First-principles data

* AgTeO3 [P21/c]: r2SCAN shifted to the HSE06 gap direct absorption onset at α = 1 μm⁻¹ 3.23 eV, theoretical E_onset − E_g 0.21 eV, direct absorption onset at α = 10 μm⁻¹ 3.57 eV, α_direct at λ = 589 nm 0.00 per μm, theoretical maximum power conversion efficiency of a 0.5 μm thick solar cell from direct absorption 2.4 %
* Rb8I4Br3Cl [R-3m, #166]: r2SCAN+rVV10 shifted to the HSE06 gap direct absorption onset at α = 1 μm⁻¹ 4.92 eV, theoretical E_onset − E_g 0.06 eV, direct absorption onset at α = 10 μm⁻¹ 6.00 eV, α_direct at λ = 589 nm 0.00 per μm, theoretical maximum power conversion efficiency of a 0.5 μm thick solar cell from direct absorption 0.0 %
* Cs2NaFeH6 [P-3m1]: r2SCAN shifted to the HSE06 gap direct absorption onset at α = 1 μm⁻¹ 3.96 eV, theoretical E_onset − E_g 0.64 eV, direct absorption onset at α = 10 μm⁻¹ 5.72 eV, α_direct at λ = 589 nm 0.00 per μm, theoretical maximum power conversion efficiency of a 0.5 μm thick solar cell from direct absorption 0.2 %
* Mg2InTaN4 [I-42m, #121]: r2SCAN shifted to the HSE06 gap direct absorption onset at α = 1 μm⁻¹ 3.78 eV, theoretical E_onset − E_g 0.62 eV, direct absorption onset at α = 10 μm⁻¹ 4.32 eV, α_direct at λ = 589 nm 0.00 per μm, theoretical maximum power conversion efficiency of a 0.5 μm thick solar cell from direct absorption 0.3 %
* C4H2O3 [P212121, #19]: r2SCAN+rVV10 shifted to the HSE06 gap direct absorption onset at α = 1 μm⁻¹ 4.53 eV, theoretical E_onset − E_g 0.20 eV, direct absorption onset at α = 10 μm⁻¹ 5.01 eV, α_direct at λ = 589 nm 0.00 per μm, theoretical maximum power conversion efficiency of a 0.5 μm thick solar cell from direct absorption 0.0 %
* beta-Ca(BH4)2 [P42/m, #84]: r2SCAN shifted to the HSE06 gap direct absorption onset at α = 1 μm⁻¹ 6.83 eV, theoretical E_onset − E_g 0.26 eV, direct absorption onset at α = 10 μm⁻¹ 7.14 eV, α_direct at λ = 589 nm 0.00 per μm, theoretical maximum power conversion efficiency of a 0.5 μm thick solar cell from direct absorption 0.0 %
* C10H12CoN2O8S2 [C2/c]: r2SCAN+rVV10 shifted to the HSE06 gap direct absorption onset at α = 1 μm⁻¹ 4.14 eV, theoretical E_onset − E_g 0.01 eV, direct absorption onset at α = 10 μm⁻¹ 6.90 eV, α_direct at λ = 589 nm 0.00 per μm, theoretical maximum power conversion efficiency of a 0.5 μm thick solar cell from direct absorption 0.0 %
* čejkaite (Na4UO2(CO3)3) [Cc, #9]: r2SCAN shifted to the HSE06 gap direct absorption onset at α = 1 μm⁻¹ 4.26 eV, theoretical E_onset − E_g 0.00 eV, direct absorption onset at α = 10 μm⁻¹ 5.07 eV, α_direct at λ = 589 nm 0.00 per μm, theoretical maximum power conversion efficiency of a 0.5 μm thick solar cell from direct absorption 0.0 %
* BaMgB2O5 [C2]: r2SCAN shifted to the HSE06 gap direct absorption onset at α = 1 μm⁻¹ 6.66 eV, theoretical E_onset − E_g 0.49 eV, direct absorption onset at α = 10 μm⁻¹ 8.03 eV, α_direct at λ = 589 nm 0.00 per μm, theoretical maximum power conversion efficiency of a 0.5 μm thick solar cell from direct absorption 0.0 %
* Cs2S2 [P41212, #92]: r2SCAN+rVV10 shifted to the HSE06 gap direct absorption onset at α = 1 μm⁻¹ 3.30 eV, theoretical E_onset − E_g 0.14 eV, direct absorption onset at α = 10 μm⁻¹ 4.17 eV, α_direct at λ = 589 nm 0.00 per μm, theoretical maximum power conversion efficiency of a 0.5 μm thick solar cell from direct absorption 2.3 %
* KAgCrO4 [P21/m, #11]: r2SCAN shifted to the HSE06 gap direct absorption onset at α = 1 μm⁻¹ 3.32 eV, theoretical E_onset − E_g 0.26 eV, direct absorption onset at α = 10 μm⁻¹ 3.37 eV, α_direct at λ = 589 nm 0.00 per μm, theoretical maximum power conversion efficiency of a 0.5 μm thick solar cell from direct absorption 2.0 %
* K5Cl4F [I4/mmm, #139]: r2SCAN+rVV10 shifted to the HSE06 gap direct absorption onset at α = 1 μm⁻¹ 6.44 eV, theoretical E_onset − E_g 0.13 eV, direct absorption onset at α = 10 μm⁻¹ 7.47 eV, α_direct at λ = 589 nm 0.00 per μm, theoretical maximum power conversion efficiency of a 0.5 μm thick solar cell from direct absorption 0.0 %
* Rb2NaLiSe2 [Ibam, #72]: r2SCAN+rVV10 shifted to the HSE06 gap direct absorption onset at α = 1 μm⁻¹ 3.25 eV, theoretical E_onset − E_g 0.10 eV, direct absorption onset at α = 10 μm⁻¹ 4.17 eV, α_direct at λ = 589 nm 0.00 per μm, theoretical maximum power conversion efficiency of a 0.5 μm thick solar cell from direct absorption 2.4 %
* rhombohedral alite (Ca3SiO5): r2SCAN shifted to the HSE06 gap direct absorption onset at α = 1 μm⁻¹ 5.55 eV, theoretical E_onset − E_g 0.26 eV, direct absorption onset at α = 10 μm⁻¹ 6.71 eV, α_direct at λ = 589 nm 0.00 per μm, theoretical maximum power conversion efficiency of a 0.5 μm thick solar cell from direct absorption 0.0 %
* Cs3Na2I3Cl2 [I4/mmm]: r2SCAN shifted to the HSE06 gap+SOC direct absorption onset at α = 1 μm⁻¹ 4.73 eV, theoretical E_onset − E_g 0.30 eV, direct absorption onset at α = 10 μm⁻¹ 5.51 eV, α_direct at λ = 589 nm 0.00 per μm, theoretical maximum power conversion efficiency of a 0.5 μm thick solar cell from direct absorption 0.0 %
* CsSrCrF6 [Imma, #74]: r2SCAN+U shifted to the HSE06 gap direct absorption onset at α = 1 μm⁻¹ 6.93 eV, theoretical E_onset − E_g 1.68 eV, direct absorption onset at α = 10 μm⁻¹ 8.12 eV, α_direct at λ = 589 nm 0.00 per μm, theoretical maximum power conversion efficiency of a 0.5 μm thick solar cell from direct absorption 0.0 %